{"formula": "amorphous indium gallium zinc oxide with an atomic ratio of In:Ga:Zn = 3:1:1", "case": "In atom (bonded to 6 O at 2.07 to 2.32 Å), sample 7, generated by quenching, no defect introduced", "xc": "HSE06 on r2SCAN geometries", "remark": "such values missed their lab check, which had only other elements; a learned potential made the glass", "¹¹⁵In NQCC (C_Q) [MHz]": -206}
{"formula": "non-crystalline In-Ga oxide of metal composition In:Ga = 2:1", "case": "In atom (bonded to 5 O; 3.85 Å from the defect) at an O vacancy (charge +2; the missing O was bonded to 1 In and 2 Ga; nearest metals Ga at 2.6 Å, In at 2.7 Å, In at 2.9 Å, Ga at 2.9 Å and Ga at 3.5 Å)", "xc": "LAK on r2SCAN geometries", "remark": "such values missed their lab check, which had only other elements; a learned potential made the glass; includes a lasting rearrangement of the glass", "¹¹⁵In NQCC (C_Q) [MHz]": 111}
{"formula": "amorphous indium gallium zinc oxide with an atomic ratio of In:Ga:Zn = 10:1:1", "case": "In atom (bonded to 6 O at 2.09 to 2.35 Å), sample 6, generated by quenching, no defect introduced", "xc": "r²SCAN", "remark": "such values missed their lab check, which had only other elements; a learned potential made the glass", "¹¹⁵In NQCC (C_Q) [MHz]": -178, "electric field gradient asymmetry parameter": 0.47}
{"formula": "non-crystalline In-Zn oxide of metal composition In:Zn = 5:1", "case": "In atom (bonded to 6 O at 2.16 to 2.32 Å), sample 7, generated by quenching, no defect introduced", "xc": "r²SCAN", "remark": "such values missed their lab check, which had only other elements; a learned potential made the glass", "¹¹⁵In NQCC (C_Q) [MHz]": -134, "electric field gradient asymmetry parameter": 0.34}
{"formula": "non-crystalline In-Ga oxide of metal composition In:Ga = 1:2", "case": "In atom (bonded to 5 O; to 6 O without the defect; 2.30 Å from the defect) at an O vacancy with one H 2.7 Å away (charge -1; as H on metal; the missing O was bonded to 1 In and 2 Ga; the metals nearest to the vacant site are Ga at 0.8 Å, In at 2.3 Å, Ga at 2.8 Å, Ga at 3.2 Å and Ga at 3.5 Å)", "xc": "LAK on r2SCAN geometries", "remark": "such values missed their lab check, which had only other elements; a learned potential made the glass; metals trap two of the electrons, and in HSE06 such forms are almost never as stable as charge +1; the sign means little, as η is near 1", "¹¹⁵In NQCC (C_Q) [MHz]": 160}
{"formula": "amorphous In-Ga-Zn oxide (In:Ga:Zn = 3:1:2)", "case": "In atom (bonded to 5 O; 3.85 Å from the defect) at an O vacancy (charge +2; the missing O was bonded to 4 In; nearest metals In at 2.3 Å, In at 2.4 Å, In at 2.5 Å, In at 2.6 Å and Ga at 3.5 Å)", "xc": "r²SCAN", "remark": "such values missed their lab check, which had only other elements; a learned potential made the glass", "¹¹⁵In NQCC (C_Q) [MHz]": -213, "electric field gradient asymmetry parameter": 0.36}
{"formula": "non-crystalline In-Ga oxide of metal composition In:Ga = 1:5", "case": "In atom (bonded to 6 O; 3.99 Å from the defect) at an O vacancy holding one H (charge +1; as H on metal; the missing O was bonded to 1 In and 2 Ga; nearest metals Ga at 1.6 Å, Ga at 2.0 Å, In at 2.5 Å, Ga at 3.3 Å and Ga at 3.6 Å)", "xc": "LAK on r2SCAN geometries", "remark": "such values missed their lab check, which had only other elements; a learned potential made the glass; the sign means little, as η is near 1", "¹¹⁵In NQCC (C_Q) [MHz]": 186}
{"formula": "non-crystalline In-Zn oxide of metal composition In:Zn = 1:1", "case": "In atom (bonded to 5 O; 2.83 Å from the defect) at interstitial H (charge -1; as a hydroxyl; nearest metals In at 2.5 Å, In at 2.7 Å, In at 2.8 Å, In at 2.8 Å and In at 3.1 Å)", "xc": "r²SCAN", "remark": "such values missed their lab check, which had only other elements; a learned potential made the glass; it may ionize in a larger cell; metals trap two of the electrons, and in HSE06 such forms are almost never as stable as charge +1", "¹¹⁵In NQCC (C_Q) [MHz]": 144, "electric field gradient asymmetry parameter": 0.65}
{"formula": "amorphous indium gallium zinc oxide with an atomic ratio of In:Ga:Zn = 1:2:1", "case": "In atom (bonded to 5 O; to 6 O without the defect; 2.11 Å from the defect) at an O vacancy (charge 0; the missing O was bonded to 2 In, 1 Ga and 1 Zn; nearest metals Zn at 1.7 Å, In at 2.1 Å, In at 2.1 Å, Ga at 2.5 Å and In at 3.3 Å)", "xc": "LAK on r2SCAN geometries", "remark": "such values missed their lab check, which had only other elements; a learned potential made the glass", "¹¹⁵In NQCC (C_Q) [MHz]": 195}
{"formula": "InGaZnO4 (amorphous)", "case": "In atom (bonded to 6 O; 3.87 Å from the defect) at an O vacancy holding one H (charge -1; as H on metal; the missing O was bonded to 2 In and 1 Zn; nearest metals In at 1.8 Å, In at 1.9 Å, Zn at 2.2 Å, Ga at 2.8 Å and Ga at 3.0 Å)", "xc": "r²SCAN", "remark": "such values missed their lab check, which had only other elements; a learned potential made the glass; the structure isn't a minimum in HSE06; it may ionize in a larger cell; metals trap two of the electrons, and in HSE06 such forms are almost never as stable as charge +1", "¹¹⁵In NQCC (C_Q) [MHz]": 323, "electric field gradient asymmetry parameter": 0.14}
{"formula": "amorphous indium gallium zinc oxide with an atomic ratio of In:Ga:Zn = 4:1:1", "case": "In atom (with a share of the trapped electrons; neighbours O at 2.19, 2.21, 2.24, 2.30 and 2.42 Å; nearest metal In at 2.86 Å; 2.58 Å from the defect) at an O vacancy holding one H (charge -1; as H on metal; the missing O was bonded to 3 In; nearest metals In at 1.4 Å, In at 2.2 Å, In at 2.6 Å, In at 3.6 Å and Ga at 3.8 Å)", "xc": "r²SCAN", "remark": "such values missed their lab check, which had only other elements; a learned potential made the glass; metals trap two of the electrons, and in HSE06 such forms are almost never as stable as charge +1; includes a lasting rearrangement of the glass; the sign means little, as η is near 1", "¹¹⁵In NQCC (C_Q) [MHz]": 228, "electric field gradient asymmetry parameter": 0.89}
{"formula": "non-crystalline In-Zn oxide of metal composition In:Zn = 2:1", "case": "In atom (with a share of the trapped electrons; neighbours O at 2.12, 2.13, 2.22 and 2.25 Å; nearest metal In at 2.85 Å; 1.96 Å from the defect) at an O vacancy (charge 0; the missing O was bonded to 3 In and 1 Zn; nearest metals In at 2.0 Å, In at 2.1 Å, In at 2.5 Å, Zn at 2.8 Å and In at 3.0 Å)", "xc": "HSE06 on r2SCAN geometries", "remark": "such values missed their lab check, which had only other elements; a learned potential made the glass; it may ionize in a larger cell; the sign means little, as η is near 1", "¹¹⁵In NQCC (C_Q) [MHz]": 180, "electric field gradient asymmetry parameter": 0.91}
{"formula": "amorphous indium gallium zinc oxide with an atomic ratio of In:Ga:Zn = 2:1:2", "case": "In atom (with a share of the trapped electrons; neighbours O at 2.09, 2.16 and 2.19 Å; nearest metal Zn at 2.71 Å; 2.82 Å from the defect) at an O vacancy holding one H (charge -1; as H on metal; the missing O was bonded to 1 Ga and 3 Zn; nearest metals Zn at 1.7 Å, Ga at 2.1 Å, Zn at 2.5 Å, Zn at 2.8 Å and In at 2.8 Å)", "xc": "r²SCAN", "remark": "such values missed their lab check, which had only other elements; a learned potential made the glass; it may ionize in a larger cell; metals trap two of the electrons, and in HSE06 such forms are almost never as stable as charge +1", "¹¹⁵In NQCC (C_Q) [MHz]": 283, "electric field gradient asymmetry parameter": 0.08}
{"formula": "amorphous In-Zn oxide (In:Zn = 1:2)", "case": "In atom (bonded to 5 O; 3.53 Å from the defect) at an O vacancy holding one H (charge +1; as H on metal; the missing O was bonded to 1 In and 3 Zn; nearest metals Zn at 1.9 Å, Zn at 2.0 Å, In at 2.3 Å, Zn at 2.6 Å and Zn at 3.4 Å)", "xc": "r²SCAN", "remark": "such values missed their lab check, which had only other elements; a learned potential made the glass", "¹¹⁵In NQCC (C_Q) [MHz]": -104, "electric field gradient asymmetry parameter": 0.39}
{"formula": "In2O3 (amorphous)", "case": "In atom (bonded to 5 O; 2.66 Å from the defect) at interstitial H (charge -1; as a hydroxyl; nearest metals In at 2.6 Å, In at 2.7 Å, In at 2.8 Å, In at 2.8 Å and In at 2.9 Å)", "xc": "HSE06 on r2SCAN geometries", "remark": "such values missed their lab check, which had only other elements; a learned potential made the glass; metals trap two of the electrons, and in HSE06 such forms are almost never as stable as charge +1; includes a lasting rearrangement of the glass; the sign means little, as η is near 1", "¹¹⁵In NQCC (C_Q) [MHz]": 351}
{"formula": "amorphous indium gallium zinc oxide with an atomic ratio of In:Ga:Zn = 3:2:1", "case": "In atom (neighbours O at 2.14, 2.15, 2.17, 2.21 and 2.21 Å; H at 1.87 Å; nearest metal Ga at 3.08 Å; 1.87 Å from the defect) at an O vacancy holding one H (charge +1; as H on metal; the missing O was bonded to 2 In and 1 Ga; nearest metals In at 1.9 Å, In at 2.1 Å, Ga at 2.7 Å, Ga at 3.1 Å and Ga at 3.4 Å)", "xc": "r²SCAN", "remark": "such values missed their lab check, which had only other elements; a learned potential made the glass; the sign means little, as η is near 1", "¹¹⁵In NQCC (C_Q) [MHz]": 121, "electric field gradient asymmetry parameter": 0.91}